DFT-PBE run on MnCo (P4/mmm) finished: magnetic moment = 0.45 μB per atom
rev-vdW-DF2 run on MnPtS₄ (P2/m) finished: largest spin moment on one atom = 2.776 μB
mBJ run on ordered In₀.₁₂₅Al₀.₈₇₅N (Cm) finished: calculated smallest direct gap = 3.552 eV
DFT-PBEsol run on Sn2GeSi (P-4m2), at 3 GPa finished: change in volume = -4.641 %